Computed values

We ran r²SCAN+D3(BJ) on neutral Na on the In site in tetragonal Cd2 In1 Na1 S4 in I-42m (calculated in a cell of 32 atoms) and found that its total spin moment per cell is 1.926 Bohr magnetons and its largest atomic spin magnetic moment is 0.270 Bohr magnetons.
We ran r²SCAN+rVV10 on F-site O in trigonal F6 Hg1 Rb1 Sc1 in P312 (5.56% O doping) and found that its total spin moment per cell is 1 Bohr magnetons and its largest atomic spin magnetic moment is 0.884 Bohr magnetons.
When triclinic Ag1 Au1 In2 Te8 in P-1 is calculated with r2SCAN, the ΔEf is -0.14 eV/atom.
We ran B3PW91 on Al substituting for As in Sb2AsS2 in C2/m (1 in 6) and found that its calculated maximum gap around the Fermi energy is 0.968 eV and its calculated E_LUMO − E_HOMO is 0.968 eV.
We ran PET-OMat-S (machine-learned potential) on tetragonal Mn2 Zn1 Zr3 in P4/mmm and found that its cell volume per atom is 17.1 A^3/atom.
When a thin film exposing the (001) face of Ca1 F4 Mg1 (roughly 8 angstroms thick, using the ordered phase's crystallographic axes) is calculated with mBEEF, the conduction band minimum below the vacuum level is 1.34 eV.
When trigonal Co5 Fe1 Pd2 in P3m1 is calculated with MACE-MPA-0 (machine-learned potential), the bulk modulus B0 is 172 GPa.
When Mg4N2HF in Imma is calculated with SCAN+rVV10 (remark: doubtful: the cell and its end members may not have kept one structure), the mixing enthalpy with respect to Fd-3m Mg2NF and Fd-3m Mg2NH is 3.629 meV per atom.
When the neutral O vacancy (site 2 of 5) in monoclinic Ca2 Cr1 O7 P1 in Cm (calculated in a cell of 33 atoms) is calculated with PBEsol, the density of states N(E) averaged over approximately EF ± 0.4 eV is 0.238 states/eV per atom, the spin polarization near the Fermi level is 97.97 %, the total spin moment per cell is 3 Bohr magnetons and the largest atomic spin magnetic moment is 0.817 Bohr magnetons.
We ran HISS on Zn-site P in monoclinic Mo1 O4 Zn1 in P2/c (1 out of 4) and found that its calculated maximum gap around the Fermi energy is 3.026 eV, its calculated E_LUMO − E_HOMO is 3.026 eV, its total spin moment per cell is 3 Bohr magnetons and its largest atomic spin magnetic moment is 1.166 Bohr magnetons. When undoped Mo1 O4 Zn1 (wolframite, P2/c) is measured, the band gap is 3.22 eV.
When a neutral Zn vacancy in Zn2Si3O8 in C2/m (26-atom cell) is calculated with optB88-vdW (remark: doubtful: the moment doesn't fit the electron count, so bands are partly filled on this k-mesh), the total spin moment per cell is 1.091 Bohr magnetons and the largest atomic spin magnetic moment is 0.331 Bohr magnetons.
We ran rev-vdW-DF2 on W-site La in cubic Al12 W1 in Im-3 (1 out of 4) and found that its density of states N(E) averaged over approximately EF ± 0.4 eV is 0.407 states/eV per atom.
When a (0001)-oriented trigonal Cu1 Hf2 Zn6 surface in P-3m1 (d_slab = 11.1 Å) is calculated with BEEF-vdW, the density of states N(E) averaged over approximately EF ± 0.2 eV is 0.867 states/eV per atom.
We ran r2SCAN on Pt5NiCu4 in P4/mmm and found that its ΔEf is -0.16 eV/atom.
We ran r²SCAN+SOC on monoclinic Hf1 N6 Sc5 in C2/m (remark: doubtful: it includes the strain energy of another functional's geometry) and found that its ΔEf is -2.21 eV/atom.
When the (11-20) surface of PbSn2S3 in P-3m1 (4.1 Å film) is calculated with PBEsol, the surface formation energy is 0.20 J m⁻².
When L12 TiAl3 in Pm-3m is calculated with HSE06, the calculated band gap Eg is 0.00 eV. In the lab, TiAl3 (phase not stated) shows a band gap of 0 eV (metallic, no gap).
When Se-site Te in monoclinic ordered GeS1.5Se0.5 in Cm (1 out of 6) is calculated with rVV10, the substitutional energy is 0.44 eV.
We ran AM05 on Zn-site Cd in rhombohedral Ga5 Zn3 in R-3m (1 out of 12) (remark: doubtful: it includes the strain energy of another functional's geometry) and found that its substitutional energy is 0.18 eV.
We ran HSE06+D3(BJ) on a 2D form of triclinic B1 O3 Sb1 in P-1 (4-layer) and found that its calculated band gap Eg is 4.21 eV.
When Mo-site Cr in tetragonal Mo2 Si1 in I4/mcm (1 out of 16) is calculated with PET-OMat-S (machine-learned potential), the substitutional energy is 0.42 eV.
When P substituting for S (3-fold site) in a sheet of Pd3V2S8 (12.5% P) is calculated with vdW-DF3-opt2, the vacuum work function is 6.59 eV.
When the (100) surface of Ti5Ge in Cmmm (3.9 Å film) is calculated with HSE06, the calculated band gap Eg is 0.00 eV.
We ran r2SCAN on orthorhombic Ge2 Nb1 Ta1 Y1 in F222 and found that its cell volume per atom is 19.4 A^3/atom.
We ran TM on neutral Al on the Pt site in tetragonal Al2 La1 Pd1 Pt1 in P4/nmm (pure-element reservoirs, 30-atom supercell) (remark: doubtful: it includes the strain energy of another functional's geometry) and found that its formation energy E_f is 1.51 eV.
We ran r²SCAN+rVV10 on a (11-20)-oriented rhombohedral Ga2 Ru3 V3 surface in R3m (d_slab = 10.5 Å) and found that its vacuum work function is 4.71 eV.
When Te-site Cl in rhombohedral ordered Cd0.5Zn0.5S0.75Te0.25 in R3m (1 out of 4) is calculated with PET-OMat-S (machine-learned potential), the substitutional energy is -0.91 eV.
When a (11-20)-oriented trigonal ordered YCuGe0.5Sn0.5 surface in P3m1 (d_slab = 6.5 Å) is calculated with LDA, the vacuum work function is 4.03 eV.
We ran EAM (force field) on Pt2Ni3Cu5 in P-6m2 and found that its bulk modulus B0 is 144 GPa.
We ran PET-OMat-S (machine-learned potential) on Os-site Cu in orthorhombic B4 Os1 Pu1 in Cmmm (1 out of 4) (remark: not the ground state) and found that its substitutional energy is 1.02 eV.
We ran mBEEF on a thin film exposing the (100) face of Al3 Ge2 Sc2 (around 10 Å in thickness, indices relative to the ordered structure's axes, outermost Al exchanged for Mg) and found that its density of states N(E) averaged over approximately EF ± 0.2 eV is 0.361 states/eV per atom.
We ran HSE06 on a (11-20)-oriented trigonal Cl6 Cs1 Li1 Sn1 surface in P312 (d_slab = 13.0 Å) and found that its E_vac − E_VBM is 7.35 eV.